Within r2SCAN on r2SCAN+rVV10 geometries, a surface Zn atom (bonded to 3 O, and to C and Zn of the adsorbate; 1.2 Å below the adsorbate-free surface's top heavy atom) beside intact adsorbed ZnEt2 on hydroxylated (0001) surface of wurtzite ZnO with 5.6 bridging OH groups per nm² (coverage 0.92 per nm²) (remark: the slab has an unscreened polarization field; at best metastable, as a reacted form is lower; a bond of the surface opens) is found to have an atoms-in-molecules (AIM) charge on Zn in the ground state of 1.20 e and a Q_Bader of Zn (final state, incl. core-hole charge) of 1.74 e.